First-principles data

We ran DFT (PBEsol) on O5SbSrV [P-1] (-3% biaxial strain in the (100) plane) and found that its harmonic mean of the directional hole effective masses is 1.680 m_0, its E_strain is 8.137 meV atom⁻¹ and its mean in-plane stress σ∥ (positive = tensile) is -2.758 GPa. When CuNi5Zn2 [I4/mmm] is calculated with HSEsol, the density of electronic states g(E) within roughly 0.2 eV on either side of the Fermi level is 0.381 states/eV per atom, the near-EF spin polarization is -52.34 % and the highest spin magnetic moment among all atomic sites is 0.828 μB. We ran DFT (PBEsol) on chalcopyrite ZGP (+1% uniaxial strain along [110]) and found that its E_strain is 0.744 meV atom⁻¹ and its uniaxial stress σ (positive in tension) is 1.288 GPa. When AlB5N6 [P3m1] (-2.4% biaxial strain in the (10-10) plane) is calculated with vdW-DF-cx, the theoretical lowest direct bandgap is 4.737 eV. We ran r2SCAN+SOC on Ag3Ti4ZnZr4 [I4mm] and found that its density of electronic states g(E) within roughly 0.4 eV on either side of the Fermi level is 0.821 states/eV per atom. When Cu6O8Zn [Fm-3m] (-1.5% uniaxial strain along [111]) is calculated with DFT (PBEsol), the density of electronic states g(E) within roughly 0.4 eV on either side of the Fermi level is 0.472 states/eV per atom, the E_strain is 0.774 meV atom⁻¹ and the uniaxial stress σ (positive in tension) is -1.292 GPa. When BaMgAl3 [I-4m2] is calculated with DFT (r2SCAN), the bulk modulus B0 is 48 GPa. We ran DFT (r2SCAN) on Zr2Au4Zn3 [C2/m] and found that its formation energy per atom is -0.41 eV atom⁻¹. When HfLaNO2 [Pmma] (at 5 GPa) is calculated with DFT (PBEsol), the electron band mass is 0.50 m_0. We ran DFT (PBEsol) on Be2PbS3 [P-3m1] and found that its density of electronic states g(E) within roughly 0.2 eV on either side of the Fermi level is 0.123 states/eV per atom. When RbPbGeO3F [P-6m2] is calculated with hybrid DFT (HSE06), the theoretical density is 5.011 g cm⁻³, the ⟨dNN⟩ is 2.057 Å, the a is 5.907 Å, the cell parameter along the c axis is 4.741 Å and the average distance from the Rb site to its 6 nearest neighbors is 2.934 Å. When CoRu4Zr5 [P4/mmm] is calculated with DFT (PBEsol), the volume is 16.6 Å^3/atom. When Cu2Ta [Fd-3m] is calculated with OFR2, the volume is 13.3 Å^3/atom. We ran HSE06+D3 on C8H24Ga2N2 [P2_1/c] and found that its average distance from the Ga site to its 2 nearest neighbors is 1.555 Å. We ran DFT (LDA) on Sn2S3Se [C2/m] and found that its energy relative to the Cm ordering is -2.985 meV atom⁻¹. We ran DFT (PBEsol) on AuCo2Sn [P4/mmm] and found that its magnetic moment is 0.30 Bohr magnetons per atom. We ran DFT (r2SCAN) on B2In3N5 [C2/m] and found that its density of electronic states g(E) within roughly 0.2 eV on either side of the Fermi level is 0.045 states/eV per atom. When AlAu [P2_1/m] (+1.5% uniaxial strain along [001], other dimensions held) is calculated with mBEEF, the density of electronic states g(E) within roughly 0.2 eV on either side of the Fermi level is 0.233 states/eV per atom. We ran SevenNet-0 (machine-learned potential) on AlNi7 [P2/m] and found that its GH is 72.23 GPa, its polycrystalline Young's modulus (Hill) is 194.5 GPa, its Poisson's ratio from the Hill-averaged bulk and shear moduli is 0.346, its longitudinal sound velocity vl (polycrystalline) is 6.099 km/s, its isotropic aggregate VS is 2.958 km/s and its Debye temperature (elastic) is 444.9 K. We ran DFT (r2SCAN) on Hf2Pt2GaBi [Cm] and found that its energy relative to the I-42d ordering is -8.362 meV atom⁻¹. We ran DFT (PBEsol) on SnZn8 [I4/mmm] and found that its density of electronic states g(E) within roughly 0.2 eV on either side of the Fermi level is 0.285 states/eV per atom. When C14H10N2 [P21/c] (at 1 GPa) is calculated with r2SCAN+D3(BJ), the min. optical phonon freq. at Γ (imag. as negative) is 62.40 1/cm. When PdSi2 [I4/mmm] is calculated with PET-MAD-S 1.6 (machine-learned potential) (remark: doubtful: it relaxed to a cell whose proportions differ from the given one's by over 8%), the volume is 14.3 Å^3/atom. When ordered CdPbS0.5SeTe0.5 [Amm2] is calculated with DFT (r2SCAN) (remark: doubtful), the harmonic mean of the directional hole effective masses is 0.665 m_0. We ran EAM (force field) on ordered TaW0.25Mo0.75 [Fmmm] and found that its GH is 91.12 GPa, its polycrystalline Young's modulus (Hill) is 240.5 GPa, its maximum zone-centre vibrational frequency of the computational cell is 236.6 1/cm, its energy relative to the Pmmm ordering is -0.197 meV atom⁻¹, its Poisson's ratio from the Hill-averaged bulk and shear moduli is 0.320 and its longitudinal sound velocity vl (polycrystalline) is 4.818 km/s. We ran DFT (r2SCAN) on ordered Cd0.5Hg0.25Mg0.25Te [Cm] and found that its electron band mass is 0.09 m_0. We ran DFT (PBEsol) on tetragonal tungstic oxide [P4/ncc] (+2.4% uniaxial strain along [100]) and found that its E_strain is 5.331 meV atom⁻¹ and its uniaxial stress σ (positive in tension) is 5.312 GPa. We ran DFT (r2SCAN) on Al5Co4Pt [P4/mmm] (-1.6% biaxial strain in the (001) plane) and found that its density of electronic states g(E) within roughly 0.2 eV on either side of the Fermi level is 0.263 states/eV per atom, its E_strain is 6.279 meV atom⁻¹ and its mean in-plane stress σ∥ (positive = tensile) is -5.406 GPa. When ScTiCo2 [P4/mmm] is calculated with PET-OMat-S (machine-learned potential) (remark: without LO-TO splitting), the highest-frequency Γ mode without LO–TO splitting is 305 1/cm. We ran hybrid DFT (HSE06) on Ag2O4SiZn [Pc] (+1.6% biaxial strain in the (001) plane) and found that its theoretical lowest direct bandgap is 2.274 eV. We ran DFT (PBEsol) on AgCu2Ni [P2/m] (+2% biaxial strain in the (100) plane) and found that its volume is 12.8 Å^3/atom. We ran hybrid DFT (HSE06) on MgPbSe5Sn3 [Cm] (-0.5% uniaxial strain along [001]) and found that its longest Mg–X distance (X = first-shell neighbor) is 2.849 Å.